DFT results

Formula; Space group; Case; Theory; Cell volume per atom [Å^3/atom]
Y2Pt4In3; P-3m1, no. 164; -; PET-OMat-S (machine-learned potential); 21
La2Pd4GeSb3; P-4m2, no. 115; -; r2SCAN; 22
Ti5Mo4Al; P4/mmm; -; LDA; 15
Mg5Zr4; I4/mmm; +1% biaxial strain in the (110) plane; r2SCAN; 23